{"formula": "gaseous SnF3I", "case": "name: trifluoroiodotin", "xc": "B2GP-PLYP-D3(BJ)//ωB97X-D3(BJ)", "remark": "not checked against measurements; probably a little low, as the bonds to iodine come out too short", "vertical electron affinity [eV]": 1.49, "anion vertical detachment energy [eV]": 3.66}
{"formula": "gaseous RhOI2", "case": "name: diiodooxorhodium", "xc": "ωB97M-V//ωB97X-D3(BJ)", "remark": "not checked against measurements; spin-contaminated; probably a little low, as the bonds to iodine come out too short", "vertical electron affinity [eV]": 3.17}